First-principles data

amorphous InGaZnO4, H atom (neighbours Zn at 1.65 Å (which has 3 O), Ga at 1.73 Å (3 O); nearest O at 2.48 and 2.84 Å) at an O vacancy holding one H (charge 0; as H on metal; the missing O was bonded to 2 Ga and 1 Zn; nearest metals Ga at 1.7 Å, Ga at 1.8 Å, Zn at 2.0 Å, Zn at 3.8 Å and In at 3.8 Å)
functional: LAK on r²SCAN geometries
remark: a learned potential made the glass; it may ionize in a larger cell; this form is never the stable one in HSE06
net s spin on the atom (in its PAW sphere): 0.060 electrons